{"formula": "InGaZnO₄ quenched into the amorphous state at 270 K ps⁻¹", "case": "Zn atom (bonded to 4 O; to 5 O without the defect; 2.57 Å from the defect) at interstitial H (charge -1; as a hydroxyl; nearest metals Ga at 2.4 Å, In at 2.5 Å, Zn at 2.6 Å, In at 2.7 Å and Zn at 2.7 Å)", "xc": "r²SCAN", "remark": "not checked against measurements; a learned potential made the glass; it may ionize in a larger cell; metals trap two of the electrons, and in HSE06 such forms are almost never as stable as charge +1; includes a lasting rearrangement of the glass; without the cell's charged background, about 0.2 eV higher per unit of positive charge; with the core hole its sign may differ", "initial-state Zn 1s binding-energy shift (relative to its element's mean in the defect-free film) [eV]": 0.25, "initial-state Zn 1s binding-energy shift (relative to the same atom without the defect) [eV]": 0.38}